TiCl$_{3}$* → TiCl$_{2}$* + Cl* on Si-terminated C54-TiSi$_{2}$(111) (13.2 preadsorbed Si/nm²) (surface cell area 1.36 nm²) was studied in rev-vdW-DF2 (remark: the search may have missed a lower arrangement of the layer), where its length of the breaking Ti-Cl bond in the transition state equals 2.85 Å, its modulus of the imaginary harmonic frequency of the transition structure on a rigid slab equals 35 1/cm, its net Bader charge of the adsorbate at the transition state equals -0.23 e and its change in forward activation energy on including zero-point energy equals -0.01 eV.

Within rev-vdW-DF2, the reaction Ti(NH2)CpCl3* → Ti(NH2)CpCl2* + Cl* on N/Ti-terminated TiN(100) is found to have a length of the breaking Ti-Cl bond in the transition state of 3.61 Å, a modulus of the imaginary harmonic frequency of the transition structure on a rigid slab of 68 1/cm, a net Bader charge of the adsorbate at the transition state of -1.29 e and a change in forward activation energy on including zero-point energy of -0.03 eV.

the elementary step Ti(N(CH$_{3}$)$_{2}$)2Cl$_{2}$* + AlH$_{3}$* → Ti(N(CH$_{3}$)$_{2}$)2Cl* + AlH$_{3}$Cl* over the Al-terminated (110) surface of γ-TiAl was studied in rev-vdW-DF2 (remark: further bonds break past the saddle), where its length of the breaking Ti-Cl bond in the transition state equals 3.45 Å, its length of the forming Cl-Al bond in the transition state equals 2.40 Å, its modulus of the imaginary harmonic frequency of the transition structure on a rigid slab equals 57 1/cm, its net Bader charge of the adsorbate at the transition state equals -2.73 e and its change in forward activation energy on including zero-point energy equals 0.04 eV.